OFR2 gives the neutral v_Mg defect (site 2 of 4) in Mg9In2Sn [P4/mmm, no. 123] (24-atom cell, μ_i = μ_i(pure element)) (remark: doubtful: it includes the strain energy of another functional's geometry) a formation energy E_f of 0.85 eV.

PET-OMat-S+D3(BJ) (machine-learned potential) gives the neutral v_P defect (site 2 of 3) in Ga7P3As2Sb2 [Cm, no. 8] (42-atom cell, μ_i = μ_i(pure element)) a formation energy E_f of 1.99 eV.

DFT-PBEsol predicts that the neutral v_Te defect (site 4 of 4) in Cd2Hg3STe4 [Cm, no. 8] (30-atom cell, μ_i = μ_i(pure element)) (remark: doubtful: it includes the strain energy of another functional's geometry) has a formation energy E_f of 1.33 eV.

MS-PBEl gives a neutral Sb vacancy (site 4 of 4) in InGa3Sb4 [P3m1] (32-atom cell, from the pure elements) (remark: doubtful: it includes the strain energy of another functional's geometry) a formation energy E_f of 1.69 eV.

DFT (r2SCAN) gives the neutral Ni_Ti defect in TiNi3Si4 [Pm, no. 6] (32-atom cell, μ_i = μ_i(pure element)) a formation energy E_f of -0.17 eV.

SevenNet-0 (machine-learned potential) predicts that the neutral Zn_Pd defect in YPdZnGe2 [I-4m2, no. 119] (25-atom cell, μ_i = μ_i(pure element)) has a formation energy E_f of 1.03 eV.

r2SCAN+D4 gives the neutral Ga_i defect in Sr2Au4Ga3Al [P-4m2, no. 115] (30-atom cell, μ_i = μ_i(pure element)) (remark: doubtful: it includes the strain energy of another functional's geometry) a formation energy E_f of 1.27 eV.

DFT (r2SCAN) predicts that the neutral v_S defect in Bi2Te2S [P-1, no. 2] (30-atom cell, μ_i = μ_i(pure element)) (remark: doubtful: it includes the strain energy of another functional's geometry) has a formation energy E_f of 1.13 eV.